Calculated properties

BGa₄N₂P₃ (R3m, No. 160) / PET-OMAD-S (machine-learned potential) / lowest Γ-point phonon frequency excluding acoustic modes (imaginary reported as negative) -232.4 cm⁻¹
pyrochlore Lu₂O₇V₂, NSP calculation / WC (remark: doubtful: it includes the strain energy of another functional's geometry) / ΔE with respect to the FM-initialized state 183.4 meV per V atom